Calculated properties

Crystal, System, Functional, Remark, Transition level above valence band of monolayer WSe2 (+1/0) [eV]
V_O near the a-HfO2/1L-WSe2 interface, "3.2 Å into the amorphous HfO2 from interface 1, at a site bonded to 3 Hf", r²SCAN+rVV10, one site in one model; one charge is only metastable; the defect moves or rebonds away from this site; the same calculation in HSE06 missed its lab check, 1.43